Simulation summary

Calculations on a single Al adatom at a close-packed step on vicinal Ni(100) with RPBE (remark: the same calculation in r2SCAN+rVV10 missed its lab check on metal adatoms) yield an adsorption energy at the step foot, relative to the free atom (negative = bound) of -4.373 eV.
Calculations on isolated Sb(ads) at step B (triangular microfacet) of Pt(111) with r2SCAN+rVV10 (remark: not checked against measurements; the slab's magnetism may be an artefact) yield an adsorption energy at the step foot, relative to the free atom (negative = bound) of -5.424 eV.
Calculations on a single Ta adatom at a close-packed step on vicinal Ir(100) with r2SCAN+rVV10 (remark: this method missed its lab check on metal adatoms) yield an adsorption energy at the step foot, relative to the free atom (negative = bound) of -10.036 eV.
Calculations on a single Ni adatom at an A step (with a square microfacet) of Hf(0001) with DFT-PBEsol (remark: the same calculation in r2SCAN+rVV10 missed its lab check on metal adatoms) yield an adsorption energy at the step foot, relative to the free atom (negative = bound) of -6.247 eV.